a shorted capacitor of wurtzite Al0.67Sc0.33N (0001) between Ti-ended TiN(111) electrodes, 8 cation planes thick, ordered alloy with zigzag chains of the rarer cation, rock-salt TiN strained to fit the film, abrupt single-domain model, polarized from bottom to top, with one added N atom in the layer of cation plane 5 from the bottom, one per 55 Å², neutral cell by PBEsol with a finer k-mesh on r2SCAN+rVV10 geometries (remark: not checked against measurements; the electrode is strained by up to 5.6%) -> energy to add one N relative to N₂ at 0 K, uncorrected 2.33 eV